First-principles data

YCuO3 [Pbcm] / DFT-r2SCAN / unit-cell parameter a 3.749 Å / lattice parameter b 12.22 Å / cell parameter along the c axis 5.284 Å / density ρ 5.501 g/cm³ / mean distance to the closest neighbouring atom 1.917 Å
Na2ZnBr4 [Cmmm], +1% biaxial strain in the (001) plane / DFT-HSE06 / unit-cell parameter a 8.706 Å / lattice parameter b 11.84 Å / cell parameter along the c axis 3.951 Å / density ρ 3.515 g/cm³ / mean distance to the closest neighbouring atom 2.741 Å / min. Br–1NN distance 2.636 Å